First-principles data

formula & space group & system & method & remark & result \\
\hline
rutile germanium dioxide & No. 136 & molybdenum diffusing interstitially, path: the lowest for long-range travel along one line, charge +2 & PBEsol & a rival form or path lies close; not checked against measurements & pressure derivative of the migration barrier, dE_m/dP -3.9 Å³ \\
bare hexagonal La2O3(0001) & - & surface O atom (bonded to 3 La, and to Hf of the adsorbate; 0.2 Å above the adsorbate-free surface's top heavy atom) beside intact adsorbed Hf(NMe2)4, coverage 0.83 per nm² & HSE06 ΔSCF on r2SCAN+rVV10 geometries & its lab check passed, but had no case like this; the substrate's O line converged slowly; a little less sure, as it converged slowly & O 1s binding energy shift relative to the substrate peak 0.72 eV \\
bare α-Al2O3(0001) & - & reaction SiH4 → SiH3* + H* (dissociative adsorption), 1.37 nm² cell & transition-state theory on HSE06-D3(BJ)//r2SCAN+rVV10 & r2SCAN+rVV10 missed its lab check on barriers; other bonds change too & base-10 logarithm of the forward reaction rate constant (s⁻¹) from the adsorbed complex at 400 °C 9.2 \\
W on Ga's site near the interface of amorphous Al2O3 on amorphous InGa3Zn2O8 & - & 0.6 Å into the amorphous InGa3Zn2O8 from interface 1, at a site bonded to 4 O & HSE06 & one site in one model; one charge is only metastable; the glass itself may hold the carrier; includes a wider rearrangement of the stack; a lower state of another sort isn't counted; not converged with the cell's size & E(+3/+2) − E$_{V}$, with E$_{V}$ of amorphous InGa$_{3}$Zn$_{2}$O$_{8}$ 3.51 eV; separation between the amorphous InGa$_{3}$Zn$_{2}$O$_{8}$ conduction-band edge and the +3/+2 trap level, E$_{C}$ − E$_{t}$ -0.65 eV; E(+3/+2) − E$_{V}$, with E$_{V}$ of amorphous Al$_{2}$O$_{3}$ 3.25 eV; separation between the amorphous Al$_{2}$O$_{3}$ conduction-band edge and the +3/+2 trap level, E$_{C}$ − E$_{t}$ 2.18 eV; E(+3/+1) − E$_{V}$, with E$_{V}$ of amorphous InGa$_{3}$Zn$_{2}$O$_{8}$ 3.35 eV; separation between the amorphous InGa$_{3}$Zn$_{2}$O$_{8}$ conduction-band edge and the +3/+1 trap level, E$_{C}$ − E$_{t}$ -0.49 eV \\